B_i at the (113) twin in C54 TiSi<sub>2</sub>, one solute atom per 0.72 nm², Miller indices for the setting with short a, intermediate b and long c / r2SCAN (remark: not checked against measurements) / ground-state-site segregation energy from an interstitial site in bulk TiSi<sub>2</sub> (negative if energetically favourable): -0.74 eV
interstitial C at the metastable form of the coincidence interface of C54 TiSi2(001) with N-terminated TiN(111), one solute atom per 1.38 nm², matched at 7:19 surface cells, rotated by 4.2°, TiN strained by -3.1% and -3.6%, with a the shortest axis and c the longest / PBEsol (remark: not checked against measurements; an idealized interface, with no sites tried inside the TiN; the clean interface may be only metastable) / ground-state-site segregation energy from an interstitial site in bulk TiSi<sub>2</sub> (negative if energetically favourable): -1.90 eV